Hf5Ru4Co (P4/mmm, No. 123); BEEF-vdW; mean density of states in a window of roughly ±0.2 eV centred on EF 0.416 states/eV per atom
NbFeCo4 (F-43m); PBEsol+DMFT; largest persistent d-electron local moment in the paramagnet 2.366 μB; maximum instantaneous local moment of a d shell 2.645 μB